Calculated properties

Calculations on a neutral Ba self-interstitial in cubic ordered Ba₀.₂₅Sr₀.₇₅ [Fm3̄m, #225] (32-atom cell, Ba-rich) with r2SCAN meta-GGA yield a defect formation energy of 1.3 eV. With r2SCAN+D3(BJ), we obtain for a (100) slab of Mg1 O3 Si1 (about 12 Å thick (on the ordered crystal's own axes)) an ionisation energy of 8.1 eV.